Calculated properties

Cu16Zn8HfSi7S32 (space group Cm) / r²SCANh / magnetic moment 0.00 μB/atom
CaAgIn4 intermetallic (space group Cmcm), H_i center / r2SCAN / binding energy of one added H atom -0.66 eV / volume that one added H atom takes up 6.8 Å³ / change of the cell's net moment with one H atom added 0.00 μB
(210)-oriented cubic perovskite ScRh3B surface / r2SCAN / surface energy 2.40 J/m2
chromium cobalt silicide (CrCoSi) (space group Pnma), (210) surface plane, slab: large / learned potential, on a structure that it relaxed and DFT didn't / adsorption energy of C by a learned potential, on a structure that it relaxed and DFT didn't 1.94 eV / adsorption energy of O by a learned potential, on a structure that it relaxed and DFT didn't -1.05 eV / adsorption energy of C less that of O by a learned potential, on a structure that it relaxed and DFT didn't 2.991 eV
Hf2Al (space group I4/mcm), (310) surface / PBEsol / surface energy 2.03 J/m2
L12 Pt3Sn, neutral V_Sn center / r2SCAN / change of the net moment by a vacancy 0.00 μB
Al4Sb3N (space group P-43m) / r2SCAN / bulk modulus 73 GPa
(001)-oriented ScSb15Br48 surface (space group Cm) / r²SCAN+rVV10 / surface energy 0.14 J/m2
MgCdGe2P4 (space group I-4) / HSE06 with spin-orbit coupling where it matters, averaged at 300 K, over all directions / mean hole mass in HSE06 0.49 mₑ
Hf4BN3 (space group Pm-3m) / r²SCAN+rVV10, harmonic / lowest optical phonon at Γ (negative if imaginary) by r2SCAN 150 cm⁻¹ / highest phonon at Γ without the LO shift by r2SCAN 627 cm⁻¹ / lowest phonon among the waves that double the cell (negative if imaginary) by r2SCAN 83 cm⁻¹ / most imaginary phonon (negative, or 0 if there is none) by r2SCAN 0 cm⁻¹ / top of the phonon spectrum by r2SCAN 702 cm⁻¹ / mean phonon frequency by r2SCAN 336 cm⁻¹
(001)-oriented t-BaSnF4 surface / DD-RSH-CAM, as a correction to r²SCAN+rVV10 / electron affinity by DD-RSH-CAM 1.35 eV / ionisation energy by DD-RSH-CAM at the most stable face 7.33 eV
zinc molybdenum oxide (Zn2Mo3O8) (space group P6_3mc), Mn_Mo center / r²SCAN, against HSE06's band edges / defect's donor level, below the conduction-band bottom 1.87 eV / defect's acceptor level, above the valence-band top 2.33 eV / peak of the defect's emission 1.24 eV / defect's classical barrier to capture 0.60 eV